DFT results

Task: estimate the ωB97M-V//r²SCAN+rVV10 result for the reaction AlMe3 → AlMe2* + Me* (AlMe3 = trimethylaluminium) on amorphous Al2O3 film surface with an areal OH density of 7.2/nm² (surface cell area 1.11 nm²) (remark: r2SCAN+rVV10 missed its lab check on barriers; includes a surface proton's move; one patch of a glass that a learned potential made; other bonds change too; the slab has a lower form).
Answer: ΔE‡ (from the adsorbed state) 0.61 eV

Q: What does rev-vdW-DF2//r²SCAN+rVV10 give for the reaction O-H* + HfCpCl3 → O-HfCl3* + CpH (HfCpCl3 = trichloro(cyclopentadienyl)hafnium) on amorphous Ta2O5 with 4.7 OH per nm² (1.27 nm² cell) (remark: r2SCAN+rVV10 missed its lab check on barriers; includes a surface proton's move; one patch of a glass that a learned potential made; other bonds change too; the slab has a lower form)?
A: The ΔE‡ (from the adsorbed state) is 1.32 eV.

Task: estimate the rev-vdW-DF2//r²SCAN+rVV10 result for the reaction O-SiH2I* + O3 → O-SiHI(OOOH)* (oxidant's insertion; following O-H* + SiH2I2 → O-SiH2I* + HI; the grafted Si is bonded to one O of the surface) on α-cristobalite SiO2(101) with 4.9 single Si-OH groups per nm² (1.63 nm² supercell) (remark: not checked against measurements; its electronic state is in doubt; one determinant describes ozone poorly).
Answer: transition-state energy relative to the adsorbed state 0.34 eV, ΔE‡ measured from the infinitely separated reactants -0.06 eV, backward reaction barrier 3.39 eV and overall energy barrier (largest rise from any state to a later one) 0.34 eV

Task: estimate the ωB97M-V//r²SCAN+rVV10 result for the reaction GaH(g) + NH2* → NH(GaH2)* (insertion in a surface bond) at a surface Al atom on otherwise H-covered AlN(0001) (H on three top atoms in four, a neighbouring Al bears H, 1.00 nm² cell) (remark: not checked against measurements; a lower path may exist; the surface rearranged as it relaxed).
Answer: transition-state energy relative to the adsorbed state 3.23 eV, ΔE‡ measured from the infinitely separated reactants 0.75 eV and backward reaction barrier 2.67 eV